G₀W₀@r²SCAN gives HoNaTe$_2$ (space group R$\bar{3}$m) (remark: 4f levels left out) a calculated G0W0 band gap of 2.43 eV.
HSE06 gives $\mathrm{V_{S}}^{0}$ in HgCu$_2$SiSe$_3$S (space group Cm) (S-rich) a defect formation enthalpy ΔH$_f$ of 2.3 eV.
r2SCAN predicts that ordered Hf$_{0.25}$Zr$_{0.75}$N (space group R$\bar{3}$m) has a magnetic moment of 0.0 μ_B/atom.
r²SCANh gives In7Ga25N32 (space group P-43m) (no spin) a calculated band gap of 2.2 eV.